DFT results

With EV93, we obtain for B2NP [Pmn21] a calculated energy gap of 0.53 eV.

With GGA-PBEsol, we obtain for Cu$_2$TiCa [P4/mmm] an electronic density of states near the Fermi level (within about 0.2 eV) of 0.960 states/eV per atom, an average band velocity magnitude at E$_F$ of 2.590 10⁵ m/s, a spin polarization near the Fermi level of 18.33 %, a G$_{VRH}$ of 34.87 GPa, a Hill Young's modulus E$_H$ of 91.14 GPa and an elastic tensor component C$_{11}$ of 109.3 GPa.